intermetallic CoAl (space group #198), -0.5% uniaxial strain along [001]
functional: PBE
calculated bandgap energy: 0.00 eV
expt.: unstrained CoAl (Pm-3m): band gap = 0 eV (metallic, no gap)

TiWO5 (space group Amm2), +4.5% uniaxial strain along [001], other dimensions held
functional: r2SCAN
remark: doubtful: so small a gap may close between the k-points
calculated bandgap energy: 0.04 eV

hexagonal La2O3 (space group P-3m1), +3% biaxial strain in the (0001) plane, other dimensions held
functional: PET-OMat-S+D3(BJ) (machine-learned potential)
lowest optical phonon frequency at Γ (imaginary shown as negative): 93.36 cm^-1

Ga4Te2SeS (space group #156)
functional: LDA
remark: doubtful: it includes the strain energy of another functional's geometry
formation energy: -0.40 eV atom⁻¹

Na4AsBr (space group #139), -3% biaxial strain in the (001) plane, other dimensions held
functional: PBE
energy relative to the unstrained structure: 9.102 meV atom⁻¹
avg. in-plane stress (+ = tension): -1.502 GPa

InGaSeTe (space group P4mm)
functional: optB86b-vdW
remark: doubtful: it includes the strain energy of another functional's geometry
formation energy: -0.09 eV atom⁻¹

intermetallic Co6PtNi (space group #187)
functional: LAK
net magnetization: 1.51 μB/atom

Pb4SeTe3 (space group R-3m), +1.2% biaxial strain in the (0001) plane
functional: LDA
unit cell dimension a: 4.512 angstrom
lattice constant c: 43.04 angstrom
crystallographic density Dx: 8.474 g cm⁻³
average distance from each atom to its closest neighbor: 3.145 angstrom
min. Te–1NN distance: 3.195 angstrom
longest Te bond length in the first coordination shell: 3.201 angstrom